compound; symmetry; system; method; remark; result
Sr2Pt3Zn6; -; (10-10) film, about 13 Å thick (on the ordered crystal's own axes), with Au for the outermost Pt; r²SCAN; -; density of states within about 0.2 eV of the Fermi energy 0.398 states/eV per atom
Ce2Pd2Pb; P4/mbm; (100) surface, 7.8 Å film; HSEsol; -; calculated electronic band gap 0.00 eV
ZrPtSi; P6_3mc; neutral missing Si atom, 36-atom simulation cell; GGA-PBEsol; -; density of states within about 0.4 eV of the Fermi energy 0.375 states/eV per atom
Ag13In3; Amm2; neutral In-on-Ag antisite (site 4 of 7), 32-atom simulation cell; r2SCAN+rVV10; -; density of states within about 0.4 eV of the Fermi energy 0.257 states/eV per atom
Fe3B; Pnma; (010) surface plane, 9.8 Å thin film; GGA-PBEsol; -; surface energy 3.35 J/m²
PtCuAl; F-43m; (110) surface plane, 4.1 Å thin film; PET-OMat-S (machine-learned potential); -; surface energy 1.16 J/m²
NiCuSn2; P-3m1; Pb substituting for Sn, 1 in 18; BLYP; doubtful: it includes the strain energy of another functional's geometry; substitution energy 0.33 eV
Mg14YSn; P-6m2; neutral missing Mg atom (next to 10 Mg and 2 Sn), relative to the pure elements, supercell of 32 atoms; HSE06; doubtful: it includes the strain energy of another functional's geometry; formation energy 0.82 eV
ScZrGe; P4/nmm; (001) surface plane, 15.0 Å thin film; rev-vdW-DF2; -; WF 3.38 eV
CaMgAuIn; Cmc21; (110) surface, 8.2 Å film; LDA; doubtful: it includes the strain energy of another functional's geometry; surface energy 1.25 J/m²
Ti2Pt3; Cmcm; (001) surface plane, 9.2 Å thin film; r2SCAN+SOC; -; density of states within about 0.2 eV of the Fermi energy 0.635 states/eV per atom
Ti2Ni; Fd-3m; Pt substituting for Ni, 1 in 8; HSE03; -; density of states within about 0.4 eV of the Fermi energy 0.678 states/eV per atom
SrCaTi2N4; P4mm; neutral interstitial Sr, 32-atom simulation cell; r²SCAN; doubtful: the moment doesn't fit the electron count, so bands are partly filled on this k-mesh; "total magnetization of the cell 0.643 Bohr magnetons; largest local spin magnetic moment μ_spin 0.068 Bohr magnetons"
BaPtAl2; R3m; -; SevenNet-0 (machine-learned potential); -; "elastic stiffness coefficient c44 14.49 GPa; ν (Hill average) 0.323; speed of sound (longitudinal, polycrystalline) 3.834 km/s; polycrystalline shear wave velocity 1.960 km/s; Debye temperature derived from elastic moduli 221.7 K"
Mg2C3; Pnnm; Ba substituting for Mg, 1 in 12; r²SCAN; -; "a-axis lattice constant 5.336 Å; unit-cell edge length b 6.445 Å; cell parameter along the c axis 3.862 Å; mean dopant–neighbour distance over the 5 closest atoms 2.707 Å; change in cell volume per atom 6.432 %"
Cu3Ge; Pm-3m; -; r²SCAN; -; formation energy 0.04 eV/atom
NbAsSe5; P21/m; sheet, 1 layer; rVV10; -; formation energy -0.29 eV/atom
GaAsS3Se; P1; -; HSE12; -; "calculated maximum bandgap in the neighbourhood of the Fermi energy 2.822 eV; calculated occupied-unoccupied gap 2.822 eV"
Co4Pt5Cu; P4/mmm; -; r²SCAN; -; "a-axis lattice constant 2.692 Å; cell parameter along the c axis 18.45 Å; mass density 15.83 g/cc; mean nearest-neighbor separation 2.639 Å; smallest interatomic separation 2.617 Å"
Ac2MnO2Se2; P-1; neutral missing Se atom, relative to the pure elements, supercell of 28 atoms; HSE06; -; formation energy 4.54 eV
TiAu2Cu; P4/mmm; (110) surface, 4.2 Å film; PBEsol+DMFT; -; "largest screened d-shell local moment in the paramagnetic phase 0.880 Bohr magnetons; largest unscreened (instantaneous) d-shell local moment 1.793 Bohr magnetons; quasi-particle mass in units of the bare band mass 1.934"
RbTlIn2Cl4; P2/m; -; HSE06; -; "calculated maximum bandgap in the neighbourhood of the Fermi energy 3.050 eV; calculated occupied-unoccupied gap 3.050 eV"
Rh3Cu3S8; R-3m; P at the S position (next to 1 Cu and 3 Rh), 3.12% P doping; mTASK; -; density of states within about 0.4 eV of the Fermi energy 0.541 states/eV per atom
Pd12Ag3Cu; P4/mmm; neutral Ag-on-Pd antisite (site 5 of 5), 32-atom simulation cell; r2SCAN+SOC; -; density of states within about 0.4 eV of the Fermi energy 0.863 states/eV per atom